Calculated properties

Compound  Space group  Method  Result  expt.
La2SnO5  Pnma  r2SCAN  density 6.04 g cm⁻³; signed distance to the hull of all other phases (positive above) 47 meV per atom; cohesive energy of the solid 6.20 eV per atom  -
LiPr4IrO8  Cmmm, no. 65  r2SCAN  density 7.38 g cm⁻³; signed distance to the hull of all other phases (positive above) 20 meV per atom  -
Al2TeSe  P-6m2  r2SCAN+rVV10  density 3.86 g cm⁻³; signed distance to the hull of all other phases (positive above) 49 meV per atom; cohesive energy of the solid 3.77 eV per atom  -
RbSb  P212121  r2SCAN  density 3.96 g cm⁻³; signed distance to the hull of all other phases (positive above) -38 meV per atom; cohesive energy of the solid 2.22 eV per atom  density 4.08 g/cm³ (X-ray)
BiSbS3  Pnma, no. 62  r2SCAN+rVV10  density 5.72 g cm⁻³; signed distance to the hull of all other phases (positive above) 2 meV per atom; cohesive energy of the solid 3.30 eV per atom  -
Y2MgS3  P-3m1  r2SCAN  density 4.10 g cm⁻³; signed distance to the hull of all other phases (positive above) 40 meV per atom; cohesive energy of the solid 5.17 eV per atom; DOS(EF) 0.29 per eV per atom  -
Rb2SiS3  C2/m, no. 12  r2SCAN+rVV10  density 2.82 g cm⁻³; signed distance to the hull of all other phases (positive above) -40 meV per atom; cohesive energy of the solid 3.94 eV per atom  -
LaMg6Sn2  P4/mmm, no. 123  r2SCAN  density 3.87 g cm⁻³; signed distance to the hull of all other phases (positive above) 48 meV per atom; cohesive energy of the solid 2.59 eV per atom; DOS(EF) 0.35 per eV per atom  -